Calculated properties

When a surface Al atom (bonded to 3 N, and to Cl of the adsorbate; level with the adsorbate-free surface's top heavy atom; Al-N 1.78 to 1.90 Å, Al-adsorbate Cl 2.29 Å; one of 2 alike) beside intact adsorbed TaCl5 on bare AlN (10-10) substrate (θ = 1.08 nm⁻²) is calculated with r²SCAN on r²SCAN+rVV10 geometries (remark: partly dissociated, with a bond stretched by over 18%; at best metastable, as a reacted form is lower), the Bader charge on Al in the ground state is 2.38 e and the Bader charge of Al with the core hole (hole charge included) is 2.62 e.